{"formula": "the aqueous cleavage of the Si-H bond of SiH2(GeH3)-H (a cluster model of SiGe) by OH⁻ with N(CH3)4⁺", "case": "3 further explicit waters, etchant at 1 mol/L, its parts already together, associative path", "xc": "r2SCAN-D4/SMD//B3LYP-D4", "remark": "this method missed its lab check", "Gibbs energy barrier at 25 °C (largest rise from the reactants or any minimum reached first) [kJ/mol]": 66.8, "log10 of the Eyring rate per bond in s⁻¹ (25 °C, 1 mol/L of preassociated etchant)": 1.1}
{"formula": "RuAl", "sg": "Pm-3m", "case": "in tension along [210], other stresses relaxed", "xc": "DFT-PBEsol", "true tensile stress (at 15% tensile strain) [GPa]": 26.9}
{"formula": "hydrogen interstitial near the interface between orthorhombic Hf0.5Zr0.5O2(100) and amorphous SiO2", "case": "6.4 Å into the amorphous SiO2 from interface 1, bonded to 1 O at charge +1, bonded to 1 Si at charge -1, Fermi level at the VBM of orthorhombic Hf0.5Zr0.5O2, against H2 molecules", "xc": "hybrid DFT (HSE06)", "remark": "one site in one model; the H stays a proton, with its electrons on the stack's own atoms; not checked against measurements", "formation energy (charge 0) [eV]": 2.29}
{"formula": "Se-for-anion substituted Pca21 HfO2, 1.56% of the anion sites", "case": "Hf32O63Se cell at its equilibrium lattice parameters", "xc": "DFT (r2SCAN)", "remark": "not checked against measurements", "Hill bulk modulus [GPa]": 213, "Hill shear modulus [GPa]": 112}